First-principles data

1. antiparallel ZrSe2 homobilayer switching from AbC AcB to AbC BaC stacking by interlayer sliding, under 2 GPa of vertical compressive stress, atomic planes lettered upward, capitals mark anions: optB86b-vdW (remark: not checked against measurements; sensitive to the choice of valence shells) sliding barrier 24.88 meV per unit cell, sliding barrier per area 2.029 meV/Å², peak interlayer shear stress 468 MPa
2. In-Ga-Zn oxide (amorphous, 3:1:2 metal atomic ratio), O atom (bonded to 1 In, 1 Ga and 1 Zn; 3.55 Å from the defect) at interstitial H (charge -1; as a hydroxyl; nearest metals Zn at 2.2 Å, In at 2.5 Å, In at 2.7 Å, Ga at 3.3 Å and Ga at 3.3 Å): HSE06 on r²SCAN geometries (remark: such values missed their lab check; a learned potential made the glass; the structure isn't a minimum in HSE06; it may ionize in a larger cell; metals trap two of the electrons, and in HSE06 such forms are almost never as stable as charge +1; includes a lasting rearrangement of the glass) quadrupole coupling C_Q of ¹⁷O 4.68 MHz
3. atomic I adlayer on Si-terminated C54-TiSi2(111), A = 1.36 nm²: RPBE//rev-vdW-DF2 (remark: not checked against measurements; the surface itself rearranges; at best metastable in rev-vdW-DF2) mean formation energy per adsorbate (8.8 per nm², against I2(g)) -0.32 eV
4. the L12 Al3Sc(111) / 8.1 S atoms per nm² / L12 Al3Sc(111) junction, listed from the bottom up, close-packed rows parallel, the two leads aligned: RPBE (remark: the same calculation in r2SCAN missed its lab check; an idealized interface; a small or negative work is unsure) work of separation (at the weakest cut) 0.09 J/m²
5. gas-phase dissociative electron attachment e⁻ + Se(iPr)Cl → SeCl + iPr⁻: r²SCAN-D4//ωB97X-D3(BJ) (remark: not checked against measurements) thermochemical threshold energy at 0 K 2.74 eV
6. gaseous ZnMe(NC4H8), name: methyl(pyrrolidino)zinc: PBE0-D3(BJ)//ωB97X-D3(BJ) (remark: not checked against measurements) vertical ionization energy 7.30 eV, adiabatic ionization energy 6.89 eV
7. In-Ga-Zn oxide (amorphous, 4:2:3 metal atomic ratio), Ga atom (neighbours O at 1.78, 1.81, 1.86 and 1.91 Å; nearest metal Zn at 2.83 Å; 2.56 Å from the defect) at an O vacancy (charge +2; the missing O was bonded to 2 In and 2 Ga; nearest metals Ga at 2.3 Å, In at 2.3 Å, Ga at 2.6 Å, In at 2.6 Å and In at 3.4 Å): HSE06 ΔSCF on r²SCAN geometries (remark: not checked against measurements; a learned potential made the glass; without the cell's charged background, about 0.2 eV higher per unit of positive charge) core-level Ga 2p binding-energy shift (relative to its element's mean in the defect-free film) 0.43 eV
8. added Zn atom in a-SiO2, charge state 0, averaged over the lowest-energy site in each cell: DFT-r2SCAN (remark: a learned potential made the glass) Bader charge of Zn 0.08 e, net spin moment 0 μB
9. vacancy-compensated antipolar Pbca-Hf0.5Zr0.5O2 (12.5 cation% Gd, 6.25 cation% Ge, 3.12% of O sites vacant), 0 GPa, Hf13Zr13Gd4Ge2O62 quasirandom supercell, single configuration: DFT-r2SCAN (remark: not checked against measurements) energy relative to the polar Pca21 phase 7.9 meV per formula unit
10. reaction RuCp2* + H* → Ru(Cp)* + CpH* on Ru(10-15): harmonic transition-state theory on RPBE//rev-vdW-DF2 (remark: only an estimate, as no saddle converged) log10 of the forward rate constant in s⁻¹ (200 °C, per site at unit coverages) 1.3, log10 of the forward rate constant in s⁻¹ (300 °C, per site at unit coverages) 3.5, log10 of the forward rate constant in s⁻¹ (400 °C, per site at unit coverages) 5.0, log10 of the backward rate constant in s⁻¹ (300 °C, per site at unit coverages) -10.4
11. fragmentation of a free ScBr molecule into atomic scandium and the Br⁻ anion upon electron capture: PBE0-D3(BJ)//ωB97X-D3(BJ) (remark: not checked against measurements; a ground state's spin is unsure) thermochemical threshold energy at 0 K 0.83 eV
12. tetragonal (P42/nmc) ZrO2 with Sc on 6.25% of the cation sites, compensating vacancies on 1.56% of the O sites and uncompensated vacancies on 1.56% of the O sites, stress-free, one quasi-random Zr30Sc2O62 cell: r²SCAN+rVV10 effective coordination number of Sc 6.3, mean bond length of Sc 2.146 Å, effective coordination number of Zr 6.6, mean bond length of Zr 2.155 Å, effective coordination number of O 3.4, mean bond length of O 2.155 Å